Simulation summary

r2SCAN, averaged at 300 K, over all directions predicts that SrAg2GeS4 (I-42m) has an avg. m_h* of 0.49 m₀.

r2SCAN+U, averaged at 300 K predicts that double perovskite In2MnNiO6 has an avg. m_h* of 1.62 m₀.

r2SCAN+rVV10, without spin-orbit coupling, averaged at 300 K, over all directions gives ScAsSe2S (P63/m, No. 176) an avg. m_h* of 0.56 m₀.

r2SCAN, averaged at 300 K, over all directions predicts that V4CsS8 (C2, No. 5) has an avg. m_h* of 3.05 m₀.

r2SCAN, averaged at 300 K, over all directions gives SrBr2 (Pbca, No. 61) an avg. m_h* of 7.06 m₀.

r2SCAN, averaged at 300 K, over all directions predicts that AgCd2AlS4 (I-42m) has an avg. m_h* of 2.17 m₀.

r2SCAN, averaged at 300 K, over all directions gives MgSr2TeO6 (C2/m, No. 12) an avg. m_h* of 1.86 m₀.

r2SCAN+rVV10, without spin-orbit coupling, averaged at 300 K, over all directions predicts that Ge3W4S11 (P-3) has an avg. m_h* of 0.74 m₀.

r2SCAN, averaged at 300 K, over all directions predicts that InF3 (R-3c, No. 167) has an avg. m_h* of 5.93 m₀.

r2SCAN, averaged at 300 K, over all directions predicts that Hf2(CN2)N2 (P-3m1) has an avg. m_h* of 1.40 m₀.

r2SCAN, averaged at 300 K, over all directions gives SnZn2SiN4 (Pc, No. 7) an avg. m_h* of 1.13 m₀.

r2SCAN, averaged at 300 K, over all directions gives HgZnSiO4 (I-4) an avg. m_h* of 2.48 m₀.

r2SCAN+rVV10, averaged at 300 K predicts that TlAgAlF7 (Imma) has an avg. m_h* of 8.84 m₀.

r2SCAN+rVV10, without spin-orbit coupling, averaged at 300 K, over all directions gives PdSrO3 (Pnma, No. 62) an avg. m_h* of 2.94 m₀.

r2SCAN, averaged at 300 K, over all directions gives Zn6BaK4P6 (P312, No. 149) an avg. m_h* of 0.46 m₀.

r2SCAN+rVV10, averaged at 300 K predicts that SnNa2S3 (C2/m, No. 12) has an avg. m_h* of 1.21 m₀.